First-principles data

Compound  System  Functional  Remark  Result
bare W(110)  reaction TaCl5 → TaCl4* + Cl*, 1.13 nm² cell, gas at 10 Pa  transition-state theory on optB88-vdW//r2SCAN+rVV10  r2SCAN+rVV10 missed its lab check on sticking probabilities; an upper limit; no saddle was found  lg(r<sub>net</sub> / s⁻¹) per site, competing pathways excluded, T = 150 °C 4.1; lg(r<sub>net</sub> / s⁻¹) per site, competing pathways excluded, T = 250 °C 4.1; lg(r<sub>net</sub> / s⁻¹) per site, competing pathways excluded, T = 350 °C 4.0; lg(r<sub>net</sub> / s⁻¹) per site, competing pathways excluded, T = 450 °C 4.0
methyl-terminated amorphous SiO<sub>2</sub> with residual OH (2.8 Si-CH<sub>3</sub> and 1.4 OH per nm²), a model of SiOCH  reaction OH* + phenol → OPh* + H2O, 1.45 nm² supercell, gas pressure 10 Pa  transition-state theory on HSE06-D3(BJ)//r2SCAN+rVV10  r2SCAN+rVV10 missed its lab check on sticking probabilities; one patch of a glass that a learned potential made; the slab may have a lower form; with estimated vibrations  lg(r<sub>net</sub> / s⁻¹) per site, competing pathways excluded, T = 150 °C -9.0; lg(r<sub>net</sub> / s⁻¹) per site, competing pathways excluded, T = 250 °C -7.5; lg(r<sub>net</sub> / s⁻¹) per site, competing pathways excluded, T = 350 °C -6.6; lg(r<sub>net</sub> / s⁻¹) per site, competing pathways excluded, T = 450 °C -5.8
amorphous Si3N4 with 4.3 NH2 and 4.3 NH per nm²  reaction [C5H7O2]* + MoO2Cl2 → Cl* + [C5H7O2]MoO2Cl at a full inhibitor layer of acetylacetone (enol) (bound by Hacac + NH2* → C5H7O2* + NH3; 3.4 per nm²), less one molecule per cell,, 1.16 nm² cell, gas at 10 Pa  transition-state theory on optB88-vdW//r2SCAN+rVV10  not checked against measurements; its edge-sharing tetrahedra may be unusually reactive; one patch of a glass that a learned potential made; the slab has a lower form; with estimated vibrations  lg(r<sub>net</sub> / s⁻¹) per site, competing pathways excluded, T = 250 °C -16.2; lg(r<sub>net</sub> / s⁻¹) per site, competing pathways excluded, T = 400 °C -12.9; lg(r<sub>net</sub> / s⁻¹) per site, competing pathways excluded, T = 550 °C -10.8
clean Ru(0001)  reaction HfI4 → HfI3* + I* at a full inhibitor layer of aniline (bound by aniline → C6H6N* + ½ H2; 1.9 per nm²), less one molecule per cell,, 1.57 nm² supercell, gas pressure 10 Pa  transition-state theory on rev-vdW-DF2//r2SCAN+rVV10  not checked against measurements; other bonds change too; the product can fall back, so it assumes a further step that takes 1 s; with estimated vibrations  lg(r<sub>net</sub> / s⁻¹) per site, competing pathways excluded, T = 150 °C 0.5; lg(r<sub>net</sub> / s⁻¹) per site, competing pathways excluded, T = 250 °C 0.5; lg(r<sub>net</sub> / s⁻¹) per site, competing pathways excluded, T = 350 °C 0.5
amorphous Al2O3 with 7.2 OH per nm²  reaction [C2H3O2]* + Mo(cht)(CO)3 → [C2H3O2]Mo(cht)(CO)2* + CO (Mo(cht)(CO)3 = tricarbonyl(cycloheptatriene)molybdenum) at a full inhibitor layer of acetic acid (bound by AcOH + OH* → C2H3O2* + H2O; 5.4 per nm²), less one molecule per cell,, 1.11 nm² cell, gas at 10 Pa  transition-state theory on rev-vdW-DF2//r2SCAN+rVV10  not checked against measurements; from a constrained structure, not a true saddle; one patch of a glass that a learned potential made; the reference layer relaxed to a lower form; the slab has a lower form; with estimated vibrations  lg(r<sub>net</sub> / s⁻¹) per site, competing pathways excluded, T = 150 °C -15.3; lg(r<sub>net</sub> / s⁻¹) per site, competing pathways excluded, T = 250 °C -12.8; lg(r<sub>net</sub> / s⁻¹) per site, competing pathways excluded, T = 350 °C -11.1
amorphous HfO<sub>2</sub> surface with an OH density of 6.7 nm⁻²  reaction C2H5* → C2H4 + H* at a full inhibitor layer of iodoethane (bound by EtI → C2H5* + I*; 1.7 per nm²), 1.19 nm² of surface per supercell  transition-state theory on HSE06-D3(BJ)//r2SCAN+rVV10  r2SCAN+rVV10 missed its lab check on layers' densities and losses; one patch of a glass that a learned potential made  lg(r<sub>net</sub> / s⁻¹) per site, competing pathways excluded, T = 150 °C -12.4; lg(r<sub>net</sub> / s⁻¹) per site, competing pathways excluded, T = 250 °C -7.6; lg(r<sub>net</sub> / s⁻¹) per site, competing pathways excluded, T = 350 °C -4.2; lg(r<sub>net</sub> / s⁻¹) per site, competing pathways excluded, T = 450 °C -1.8